DFT results

bare TiN(100) slab, reaction SiPh(OMe)3 → C9H13O3Si* + H* (by C-H scission, with the H going to the surface's N; SiPh(OMe)3 = trimethoxy(phenyl)silane), A = 1.16 nm² per cell / r2SCAN+rVV10 (remark: not checked against measurements) / reaction energy (from the separated reactants to the adsorbed products): -1.34 eV
a-InGaZnO4 cooled at a rate of 270 × 10¹² K/s, Ga atom (bonded to 4 O at 1.82 to 1.90 Å) (the lower in coupling of 2 such), sample 6, generated by quenching, no defect introduced / HSE06 on r2SCAN geometries (remark: such values missed their lab check; a learned potential made the glass) / quadrupole coupling C_Q of ⁷¹Ga: -20.2 MHz
a shorted capacitor of wurtzite Al0.67Sc0.33N (0001) between V-ended VN(111) electrodes, 8 cation planes thick, ordered alloy with zigzag chains of the rarer cation, rock-salt VN strained to fit the film, abrupt single-domain model / RPBE on r2SCAN+rVV10 geometries (remark: not checked against measurements; an electrode reconstructed) / out-of-plane electric field in the film (negative if it opposes the polarization): 4.2 MV/cm
wet-etch step in which aqueous OH⁻ breaks the Si-H bond of the silicon model cluster SiH2(SiH3)-H, associative pathway, 3 additional explicit waters, etchant concentration 1 mol/L / r2SCAN-D4/SMD//B3LYP-D4 (remark: this method missed its lab check; in ωB97M-V/SMD it lies below a neighboring minimum, so is no barrier from that side) / Gibbs energy of the third transition state relative to the separated reactants (H transfer, 25 °C): 39.4 kJ/mol
amorphous Al2O3 with 7.2 OH per 100 Å² of surface, reaction O-H* + Mo(NtBu)2(NMe2)2 → O-Mo(NtBu)2(NMe2)* + HNMe2 (Mo(NtBu)2(NMe2)2 = bis(tert-butylimido)bis(dimethylamido)molybdenum) at a full inhibitor layer of aniline (bound by aniline + OH* → C6H6N* + H2O; 4.5 per nm²), 1.11 nm² supercell, gas pressure 10 Pa / transition-state theory on HSE06-D3(BJ)//r2SCAN+rVV10 (remark: not checked against measurements; a surface atom is drawn up, over an unknown barrier; crowded by its periodic images; from a constrained structure, not a true saddle; one patch of a glass that a learned potential made; the slab has a lower form; with estimated vibrations) / log10 of the rate constant of the reaction from the adsorbed state in s⁻¹ (250 °C): -90.9
surface formed by adsorbing HF on bare InP(110) at an areal density of 4.1 nm⁻², surface area of 1.47 nm² per cell / rev-vdW-DF2//r2SCAN+rVV10 (remark: a rebuilt layer, which a real surface needn't reach; r2SCAN+rVV10 missed its lab check on level shifts) / shift of the vacuum level from the unmodified surface (against the potential deep in the slab): 0.18 eV
amorphous SiO2 with 4.1 OH per 100 Å² of surface, reaction OH* + BuNH2 → C4H10N* + H2O (BuNH2 = butylamine), A = 1.45 nm² per cell / HSE06-D3(BJ)//r2SCAN+rVV10 (remark: r2SCAN+rVV10 missed its lab check on barriers; a lower path may exist; one patch of a glass that a learned potential made; the slab has a lower form) / activation barrier (from the adsorbed state): 1.78 eV / transition-state energy (relative to the separated reactants): 0.43 eV
the gas-phase dissociative electron attachment e⁻ + Mo(CO)2(CNMe) → Mo(CO)2 + CNMe⁻ (as loosely held pieces), CNMe: methyl isocyanide / CCSD(T)//ωB97X-D3(BJ) (remark: not checked against measurements; some of this molecule's thresholds have a large triples correction; a ground state's spin is unsure) / thermochemical threshold energy at 0 K: 2.71 eV
electron ionization of gaseous GaH3(PH3) with neutral loss of GaH3 to leave PH3⁺ and 2 free electrons / B2GP-PLYP-D3(BJ)//ωB97X-D3(BJ) (remark: not checked against measurements) / thermochemical threshold energy at 0 K: 10.20 eV
gas-phase reaction Cd(OH) → Cd + OH / a collision-limit estimate on r2SCAN-D4//PBE0-D3(BJ) (remark: not checked against measurements) / log10 of an upper bound on the high-pressure rate constant in s⁻¹ (200 °C): -2.1 / log10 of an upper bound on the high-pressure rate constant in s⁻¹ (300 °C): 0.8 / log10 of an upper bound on the high-pressure rate constant in s⁻¹ (400 °C): 2.9
4H-SiC, interstitial Si, N↑ − N↓ equivalent to 1 μB at q = +3 and 0 μB at q = +2 / DD-r2SCAN (remark: one charge is never the lowest (negative U)) / transition level above valence band (+3/+2): 1.05 eV / transition level below conduction band (+3/+2): 2.45 eV
amorphous Ga-Zn oxide (Ga:Zn = 1:1), Zn atom (bonded to 5 O at 1.94 to 2.33 Å), defect-free, quenched sample 2 / r2SCAN with semicore states (remark: such values missed their lab check; a learned potential made the glass) / quadrupole coupling C_Q of ⁶⁷Zn: 36.2 MHz
adsorbed HCOO on Ir(211) / rev-vdW-DF2 / shortest bond from adsorbate O to surface Ir: 2.06 Å / O-C bond length within the adsorbate: 1.27 Å / C-H bond length within the adsorbate: 1.10 Å
the reaction BH2OC(CH3)(CHC(CH3)(O))* → BHOC(CH3)(CHC(CH3)(O))* + H* on Ru(0001) / harmonic transition-state theory on optB88-vdW//rev-vdW-DF2 (remark: the same calculation in rev-vdW-DF2 missed its lab check on barriers) / log10 of the backward rate constant in s⁻¹ (300 °C, per site at unit coverages): 10.9 / log10 of the reaction probability per collision from the gas (300 °C): 0.0
gas-phase dissociative electron attachment e⁻ + In(dmae) → In⁻ + dmae, dmae: 2-dimethylaminoethoxo / CCSD(T)//ωB97X-D3(BJ) (remark: not checked against measurements; an atom's spin-orbit lowering may be too small) / thermochemical threshold energy at 0 K: 3.65 eV
clean (-111)-oriented monoclinic ZrO2 surface, C atom (bonded to 3 H and N; C-N 1.46 Å) of intact adsorbed Hf(NMe2)4, adsorbed at an areal density of 0.75/nm² / r2SCAN ΔSCF on r2SCAN+rVV10 geometries (remark: its lab check passed, but had no case like this) / core-level C 1s binding energy (from the vacuum level of the adsorbate-free surface, calibrated to one measured line): 290.67 eV
splitting of the silicon model compound Si(SiH3)2(OH)-SiH3 at the Si-Si bond by NH3 in water, reactants plus 3 explicit H2O, etchant conc. 1 M, direct non-adduct route / ωB97M-V/SMD//B3LYP-D4 (remark: this method missed its lab check) / gas-phase electronic part of the Gibbs energy barrier at 25 °C: 104.6 kJ/mol / continuum solvation part of the Gibbs energy barrier at 25 °C: -58.6 kJ/mol / zero-point part of the Gibbs energy barrier at 25 °C: 11.2 kJ/mol / thermal enthalpy part of the Gibbs energy barrier at 25 °C: -5.1 kJ/mol / entropic (-TΔS) part of the Gibbs energy barrier at 25 °C: 65.5 kJ/mol
clean tungsten (110) surface, reaction Mo(PhEt)2 → C16H19Mo* + H* (by C-H scission; Mo(PhEt)2 = bis(ethylbenzene)molybdenum) at a full inhibitor layer of aniline (bound by aniline → C6H6N* + ½ H2; 2.0 per nm²), less one molecule per cell,, 1.48 nm² supercell, gas pressure 10 Pa / transition-state theory on r2SCAN+rVV10 (remark: not checked against measurements; with estimated vibrations) / Arrhenius activation energy of the reaction from the adsorbed state (250 °C): 0.28 eV / log10 of the prefactor of the reaction from the adsorbed state in s⁻¹ (250 °C): 13.1 / log10 of the rate constant of the reaction from the adsorbed state in s⁻¹ (250 °C): 10.4 / log10 of the reverse rate constant in s⁻¹ (250 °C): 9.2
amorphous Si3N4 surface with 4.3 NH2 nm⁻² and 4.3 NH nm⁻², Mo(CO)6 adsorbed on a full inhibitor layer of pivalic acid (bound by tBuCOOH + NH2* → C5H9O2* + NH3; 3.4 per nm²), A = 1.16 nm² per cell / ωB97M-V//r2SCAN+rVV10 (remark: not checked against measurements; one patch of a glass that a learned potential made; the slab has a lower form) / molecular adsorption energy (negative if bound): -0.42 eV
the reaction Al(CH3)2F* → Al(CH3)2* + F* on Al/Co-terminated CoAl(110) / r2SCAN+rVV10//rev-vdW-DF2 (remark: this method puts whole depositions too far uphill; the slab's lower magnetic state isn't used) / reaction energy (each species adsorbed separately): 0.33 eV
In-Ga-Zn oxide (amorphous, 1:2:1 metal atomic ratio), O atom (bonded to 3 Ga and 1 Zn at 1.92 to 2.21 Å), sample 1, generated by quenching, no defect introduced / r2SCAN with semicore states (remark: such values missed their lab check; a learned potential made the glass) / quadrupole coupling C_Q of ¹⁷O: 3.76 MHz
La in place of Hf at the 180° domain wall on (100) in polar orthorhombic (Pca21) HfO2, with the tetragonal pattern reversed and the polar layers in register, charge -1, defect at (0, 0, 0) of the non-polar parent's cell, one defect per 51 Å² of wall / LDA on r2SCAN+rVV10 geometries (remark: not checked against measurements; uncorrected for its images' field, which can attract the wall) / binding energy to the wall (positive if they attract): 0.411 eV / size of its energy difference between the two domains: 0.004 eV
gas-phase reaction Al(CH3CH(CH2)CH3)2(CH3) → Al(CH3CH(CH2)CH3)(CH3) + CH3CH(CH2)CH3 / a collision-limit estimate on PBE0-D3(BJ) with Lindemann falloff (remark: not checked against measurements) / log10 of an upper bound on the rate constant in s⁻¹ (300 °C, in 100 Pa of N2): -8.0
free pair of neutral magnesium and zinc atoms, ΔE = E_pair − ΣE_atom, lowest electronic state identified / scalar-relativistic CCSD(T) (remark: not checked against measurements) / interaction energy (1.8 Å apart): 4.308 eV / interaction energy (2 Å apart): 2.390 eV / interaction energy (2.2 Å apart): 1.306 eV / interaction energy (2.4 Å apart): 0.703 eV / interaction energy (2.6 Å apart): 0.372 eV / interaction energy (2.8 Å apart): 0.193 eV
ionizing collision of an electron with a free SiF2Br2 molecule producing SiFBr2 + F⁺ + 2e / B2GP-PLYP-D3(BJ)//ωB97X-D3(BJ) (remark: not checked against measurements) / thermochemical threshold energy at 0 K: 23.91 eV
bare (001) face of GaAs with the β-type centered (4×4) reconstruction, reaction GaCH3(g) → GaCH3* (adsorption of a growth species), A = 1.28 nm² per surface cell / rev-vdW-DF2//r2SCAN+rVV10 (remark: not checked against measurements; includes a rearrangement of the surface) / adsorption energy (negative if bound): -1.63 eV
Si(100)-(2×1):F with F–Si–Si–F dimers, O atom (in C7H5CoO2; bonded to C) of reacted CoCp(CO)2 (inserted into a surface Si-Si bond), adsorbed at an areal density of 0.85/nm² / r2SCAN+rVV10 (remark: other products may be lower) / bond length O-C: 1.15 Å / height above the adsorbate-free surface's top heavy atom: 1.5 Å
free pair of neutral titanium and silver atoms, lowest electronic state identified / scalar-relativistic r2SCAN / highest occupied orbital energy (2 Å apart): -3.63 eV / highest occupied orbital energy (2.2 Å apart): -3.63 eV / highest occupied orbital energy (2.4 Å apart): -3.67 eV
Ni–CH3N(CH2)CH2CH2N(CH3)CH3 bond cleavage, Ni(CH3N(CH2)CH2CH2N(CH3)CH3)* → Ni* + CH3N(CH2)CH2CH2N(CH3)CH3*, on Ni/Si-terminated NiSi (111) / optB88-vdW//rev-vdW-DF2 (remark: this method puts whole depositions too far uphill) / reaction energy (each species adsorbed separately): 0.44 eV
amorphous AlN, one Ar atom, at one cell's lowest site, centred 0.78 Å from the nearest atom of the undisturbed glass, closest contact Ar to Al 2.52 Å, at rest / r2SCAN+rVV10 (remark: a learned potential made the glass; bonds of the glass change) / harmonic wavenumber of the guest with the glass held still (highest mode): 270 cm-1 / harmonic wavenumber of the guest with the glass held still (2nd highest mode): 180 cm-1 / harmonic wavenumber of the guest with the glass held still (3rd highest mode): 140 cm-1
amorphous Si2N2O with 1.7 NH2, 3.4 OH and 3.4 NH per nm², reaction O-[C3H9Si]* + MoCl5 → O-MoCl4* + [C3H9Si]Cl at a full inhibitor layer of (dimethylamino)trimethylsilane (bound by SiMe3(NMe2) + H* → SiC3H9* + C2H7N; 2.5 per nm²), 1.18 nm² cell, gas at 10 Pa / transition-state theory on r2SCAN+rVV10 (remark: not checked against measurements; from a constrained structure, not a true saddle; its edge-sharing tetrahedra may be unusually reactive; one patch of a glass that a learned potential made; the slab has a lower form; with estimated vibrations) / log10 of the net rate per site in s⁻¹, ignoring competing reactions (250 °C): -16.8 / log10 of the net rate per site in s⁻¹, ignoring competing reactions (400 °C): -13.8 / log10 of the net rate per site in s⁻¹, ignoring competing reactions (550 °C): -11.8
O vacancy in the vicinity of the a-InGaZn4O7/a-Al2O3 interface, at a depth of 4.1 Å in amorphous Al2O3 from interface 1, 3-fold coordinated by Al / TASK (remark: one site in one model; one charge is only metastable; not converged with the cell's size; the same calculation in HSE06 missed its lab check) / transition level above valence band of amorphous InGaZn4O7 (+1/0): 2.54 eV